## adsorbed PH₃ on Rh(211)
RPBE//rev-vdW-DF2 results
remark: the same calculation in rev-vdW-DF2 missed its lab check
adsorption energy E_ads (negative = bound): -1.17 eV

## adsorbed SiClI₃ on Si-terminated C54-TiSi₂(111)
RPBE//rev-vdW-DF2 results
remark: the same calculation in rev-vdW-DF2 missed its lab check
adsorption energy E_ads (negative = bound): 0.40 eV
reaction energy of formation from gaseous HCl, SiH₄, HI and H₂: -2.00 eV

## AlClI₂/RhAl(110) with mixed Al/Rh termination
RPBE//rev-vdW-DF2 results
remark: the same calculation in rev-vdW-DF2 missed its lab check; a pose with a barely broken bond is lower; some starts fell apart, so it may be short-lived
adsorption energy E_ads (negative = bound): -1.32 eV
formation energy referenced to solid Al and gas-phase HCl, HI and H₂: -4.06 eV

## adsorbed N₂ on Ru(10-15)
optB88-vdW//rev-vdW-DF2 results
remark: the same calculation in rev-vdW-DF2 missed its lab check
adsorption energy E_ads (negative = bound): -0.90 eV
E_f (vs. NH₃(g), H₂(g)): 0.65 eV

## HBr adsorbed on the clean GaAs(110) surface, non-dissociative adsorption, θ = 0.74 nm⁻²
HSE06-D3//r2SCAN+rVV10 results
remark: the same calculation in r2SCAN+rVV10 missed its lab check; at best metastable, as a reacted form is lower in r2SCAN+rVV10
adsorption energy (negative if bound): -0.46 eV

## EtNH2 adsorbed on Si0.5Ge0.5(100)-(2×1), with one H on each dimer atom, non-dissociative adsorption, θ = 0.82 nm⁻²
r2SCAN+rVV10 results
remark: not checked against measurements; one random arrangement of the alloy
adsorption energy (negative if bound): -0.33 eV

## NMe3 adsorbed on fluorinated monoclinic HfO2(-111), with 18.3 F per nm², coverage 0.76 per nm², intact
r2SCAN+rVV10 results
remark: not checked against measurements; the surface is metastable, as it has a lower form; a bond of the surface opens
adsorption energy (negative if bound): -1.17 eV

## InCp adsorbed on bare Cu(111), non-dissociative adsorption, θ = 1.14 nm⁻²
vdW-DF2 results
remark: the same calculation in r2SCAN+rVV10 missed its lab check
adsorption energy (negative if bound): -0.52 eV